Formula; Symmetry; Case; Method; Remark; Result
Hf3Nb4C2N5; Cm; neutral V(Hf) (site 2 of 3), 42-atom cell; GGA-PBEsol; -; density of states within about 0.4 eV of the Fermi level 0.328 states/eV per atom
BaPd6Ge4; P-6m2; -; HSE06 hybrid DFT; -; density of states within about 0.4 eV of the Fermi level 0.348 states/eV per atom
ScHfZr6; P-6m2; -; HSE06 hybrid DFT; -; density of states within about 0.4 eV of the Fermi level 0.583 states/eV per atom
Ag2AsS3; Cm; Cl(S) (next to 2 Ag and 2 As), 1 in 15; GGA-PBEsol; -; density of states within about 0.4 eV of the Fermi level 0.120 states/eV per atom
NbNi2Al; P4/mmm; -; GGA-PBEsol; -; density of states within about 0.4 eV of the Fermi level 0.680 states/eV per atom
L12 Fe3Ga; Pm-3m; Pd(Fe), 1 in 24; r2SCAN meta-GGA; -; "density of states within about 0.4 eV of the Fermi level 0.436 states/eV per atom; spin polarisation near the Fermi level -46.40 %; net spin moment of the cell 55.95 μB; largest spin moment on one atom 2.604 μB"
HfZrCr4; F-43m; Mo(Cr), 1 in 16; vdW-DF; -; density of states within about 0.4 eV of the Fermi level 0.817 states/eV per atom
Y2Ir4GeSi3; P-4m2; -; r2SCAN-L; -; density of states within about 0.4 eV of the Fermi level 0.459 states/eV per atom
ScZr6N8; Fm-3m; neutral V(N) (6-fold site), 30-atom cell; HSE06 hybrid DFT; -; density of states within about 0.4 eV of the Fermi level 0.152 states/eV per atom
AgCu2O4; C2/c; -; GGA-PBEsol; -; density of states within about 0.4 eV of the Fermi level 0.427 states/eV per atom
SrCaF2; R-3m; O(F), 12.5% O; HSE06 hybrid DFT; doubtful: the average over energy may be far from the value at the Fermi level itself, and can even change the other way; density of states within about 0.4 eV of the Fermi level 0.218 states/eV per atom
CaPtZnAl2; I4mm; neutral O(i), 25-atom cell; HSE06 hybrid DFT; -; density of states within about 0.4 eV of the Fermi level 0.360 states/eV per atom
V6RuPd; Pm-3; neutral Ru-on-V antisite, 32-atom cell; GGA-PBEsol; -; density of states within about 0.4 eV of the Fermi level 0.980 states/eV per atom
MoRh7; Fm-3m; neutral C(i), 32-atom cell; HSE12; -; density of states within about 0.4 eV of the Fermi level 0.672 states/eV per atom
blue gold (AuIn2); -; Ge(In), 1 in 16; r2SCAN meta-GGA; -; density of states within about 0.4 eV of the Fermi level 0.318 states/eV per atom
Ti2NAs; P6_3/mmc; neutral V(N), 32-atom cell; r2SCAN meta-GGA; -; density of states within about 0.4 eV of the Fermi level 0.479 states/eV per atom